[r²SCAN+rVV10] Tl2SeO4 (P-3m1): computed energy band gap = 3.28 eV
[HSE06] Pb4MgTiNb2O12 (Pmm2): computed energy band gap = 3.65 eV